First-principles data

| compound | symmetry | system | theory | remark | result |
|---|---|---|---|---|---|
| Nb3N2 | R-3c | (0001) surface, 10.3 Å film | GGA-PBEsol | - | density of states within about 0.2 eV of the Fermi level 0.643 states/eV per atom |
| Ti6C3O2 | C2/m, monoclinic | - | AM05 | - | density of states within about 0.4 eV of the Fermi level 0.378 states/eV per atom |
| YCuSi | Pmmm, orthorhombic | - | HSE | - | density of states within about 0.4 eV of the Fermi level 0.349 states/eV per atom |
| Sc2Se3 | P21/m, monoclinic | (010) surface plane, slab thickness = 5.7 Å | GGA-PBEsol | - | ionization energy 5.40 eV |
| LaIr3Pt2 | P6/mmm | neutral Ir-on-Pt antisite, 36-atom cell | r2SCAN+SOC | - | density of states within about 0.4 eV of the Fermi level 0.844 states/eV per atom |
| MoReS2Te2 | Imm2, orthorhombic | - | r²SCAN | - | density of states within about 0.4 eV of the Fermi level 0.414 states/eV per atom |
| SiSSe | C2/m, monoclinic | point defect B_Si, sublattice concentration 1/12 | DFT-LDA | - | net spin moment of the cell 0.964 μB; largest spin moment on one atom 0.250 μB |
| TaIrAl | P-62m, hexagonal | - | GGA-PBEsol | - | formation energy -0.65 eV/atom |
| Ti2Te | I4/mmm, tetragonal | (110) surface plane, slab thickness = 12.3 Å | r²SCAN | - | density of states within about 0.2 eV of the Fermi level 1.109 states/eV per atom |
| AlB3PSb3 | Pm, monoclinic | - | PET-MAD-S 1.6 (machine-learned potential) | doubtful: it relaxed to a cell whose proportions differ from the given one's by over 8% | volume 18.8 Å³/atom |
| La2AuP2O | C2/m | - | r²SCAN | - | shortest distance between two atoms 2.216 Å |
| CoAg | P-3m1, trigonal | - | EAM (force field) | - | bulk modulus 141 GPa |
| WMoSSe3 | Pmm2, orthorhombic | point defect Cl_S, sublattice concentration 1/8 | HSE06+D3(BJ) | - | calculated gap between filled and empty levels 0.625 eV; net spin moment of the cell 1 μB; largest spin moment on one atom 0.463 μB |
| CaAu2GaGe | P4/nmm | - | GGA-PBEsol | - | volume 19.9 Å³/atom |
| CoNi3Cu3 | R3m | (11-20) surface, 3.7 Å film | r²SCAN | - | net magnetic moment 0.66 μB/atom |
| K2PdF3Br | Amm2, orthorhombic | (010) surface plane, slab thickness = 14.8 Å | GGA-PBEsol | - | electron affinity 3.75 eV |
| LaZnPO | P4/nmm | (101) surface, 7.3 Å film | r²SCAN | - | electron affinity 1.56 eV |
| FrRhF6 | R-3, rhombohedral | - | r²SCAN | - | lattice constant a 7.913 Å; lattice constant c 8.103 Å |
| TiMoAl2 | Imm2, orthorhombic | - | GGA-PBEsol | - | mean Fermi velocity 2.619 10⁵ m/s; shear modulus (Hill average) 57.53 GPa; Young's modulus (Hill average) 152.7 GPa; Poisson's ratio (Hill average) 0.327; longitudinal speed of sound in a polycrystal 6.461 km/s; transverse speed of sound in a polycrystal 3.274 km/s |
| SrAu2AgZn2 | P-3m1, trigonal | - | SevenNet-l3i5 (machine-learned potential) | - | bulk modulus 58 GPa |
| CoNiCu3 | R3m, rhombohedral | (11-20) surface plane, slab thickness = 3.7 Å | SOGGA | - | density of states within about 0.2 eV of the Fermi level 0.988 states/eV per atom; spin polarisation near the Fermi level -60.35 %; largest spin moment on one atom 1.923 μB |
| Ba2InO3Br | P4/nmm, tetragonal | (100) surface plane, slab thickness = 10.6 Å | HSE | - | calculated smallest direct gap 2.746 eV |
| Mo2WPt6Cu2Ni | Amm2, orthorhombic | - | EAM (force field) | - | volume 14.4 Å³/atom |
| La2Ru3CoGa4 | C222, orthorhombic | - | HSE12s | doubtful: the average over energy may be far from the value at the Fermi level itself, and can even change the other way | density of states within about 0.4 eV of the Fermi level 0.354 states/eV per atom |